| formula | case | theory | remark | ¹¹⁵In NQCC (C_Q) [MHz] |
|---|---|---|---|---|
| non-crystalline InGaZnO4 formed by cooling at 3 kelvin per picosecond | In atom (bonded to 5 O and 1 H; to 6 O without the defect; 2.04 Å from the defect) at an O vacancy holding two H (charge +2; as one H on metal and a hydroxyl; the missing O was bonded to 2 In and 1 Ga; nearest metals Ga at 1.9 Å, In at 2.0 Å, In at 2.3 Å, Ga at 3.3 Å and Zn at 3.6 Å) | HSE06 on r²SCAN geometries | such values missed their lab check, which had only other elements; a learned potential made the glass; the sign means little, as η is near 1 | -166 |